Computed values

Formula  System  Theory  Remark  IR intensity per cell with the field normal to the surface [km/mol]
hydroxylated α-cristobalite SiO2(101) (single silanols, 4.9 OH/nm²)  band of the O-H stretch of OH bonded to Hf and Si (one mode per cell) at the reacting site after the step O-H* + Hf(OiPr)4 → O-Hf(OiPr)3* + iPrOH, cell area 1.6 nm²  r2SCAN+rVV10  not checked against measurements; the product may have lower forms  10